Within DD-RSH-CAM, Te vacancy in HgGa4Sb4Te (R3m) (remark: further charges may be stable) is found to have a transition level ε(+2/0) measured from the VBM of 0.04 eV, a transition level ε(+2/0) measured down from the CBM of 0.65 eV, a transition level ε(0/-1) measured from the VBM of 0.55 eV, a transition level ε(0/-1) measured down from the CBM of 0.14 eV, a transition level ε(-1/-2) measured from the VBM of 0.57 eV and a transition level ε(-1/-2) measured down from the CBM of 0.12 eV.
PdBrCl3 (P1) was studied in r2SCAN+rVV10, where its bulk interlayer spacing equals 4.78 Å and its minimum interatomic separation between neighbouring layers equals 3.24 Å.
Hf on Al's site next to Zn on Al's site in alpha-Al2O3 (R-3c) was studied in DFT-HSE06 (remark: Hf_Al–Zn_Al(-2) is lower with its parts further apart), where its net spin magnetic moment m$_{s}$ at defect charge -2 equals 0 Bohr magnetons.
Nitrogen substituting for oxygen in Zr(PO$_{4}$)F (C2/c) (Wyckoff site 8f, x = 0.16, y = 0.01, z = 0.41, optimal growth conditions for forming this defect) was studied in r2SCAN with HSE06 band edges, where its defect formation energy ΔH$_{D}$,q (q = +1, E$_{F}$ = E$_{V}$) equals 0.80 eV, its defect formation energy ΔH$_{D}$,q (q = 0, E$_{F}$ = E$_{V}$) equals 2.66 eV and its defect formation energy ΔH$_{D}$,q (q = -1, E$_{F}$ = E$_{V}$) equals 5.45 eV.